First-principles data

Si, carbon interstitial defect, charge -1, spin 1/2, about Cs symmetry, nucleus: Si with 4 Si at 2.33 to 2.36 Å, 5.49 Å from the atom with the most spin, mean of 2 alike; r2SCAN on HSE06 geometries; net unpaired spin inside the atomic Voronoi polyhedron 0.010 electrons